formula, space group, system, method, nucleus-to-nucleus film thickness excluding hydrogen atoms [Å], closest contact distance among atoms other than hydrogen [Å]
Si, No. 11, "(010) surface, d_slab = 5.8 Å, hydrogen termination", HSE, 3.953, 2.308
Ge2Si5, No. 12, "(100) surface, d_slab = 15.7 Å, hydrogen termination", HSE, 14.63, 2.349
ordered Si0.5Sn0.5, No. 95, "(001) surface, d_slab = 5.9 Å, hydrogen termination", HSE, 4.581, 2.339
ordered Ge0.25Si0.75, No. 59, "(100) surface, d_slab = 9.7 Å, hydrogen termination", HSE, 7.771, 2.341
SnGe, P63/mmc, "(0001) surface, 21.2 Å film, hydrogen-capped", r²SCAN, 18.32, 2.451
SnGe2, No. 141, "(001) surface, d_slab = 9.0 Å, hydrogen termination", r²SCAN, 7.497, 2.511
ordered Sn0.5Ge0.25Si0.25, No. 6, "(010) surface, d_slab = 6.4 Å, hydrogen termination", r²SCAN, 4.423, 2.391
GeSi2, No. 53, "(001) surface, d_slab = 5.5 Å, hydrogen termination", HSE, 4.131, 2.341